Calculated properties

ordered Sn0.25Si0.75 (P-4m2, #115), under biaxial strain of +1.5% in the (001) plane
functional: r²SCAN
elastic strain energy: 4.595 meV atom⁻¹
direction-averaged in-plane stress σip (positive for tension): 2.050 GPa